Computed values

Task: estimate the CCSD(T)-corrected RPA+rSE//r2SCAN+rVV10 result for H2S adsorbed on α-quartz SiO2(10-10) with 7.6 vicinal silanols per nm² (molecularly adsorbed at 0.76 per nm²) (remark: this method missed its lab check).
Answer: adsorption energy (negative if bound) -0.34 eV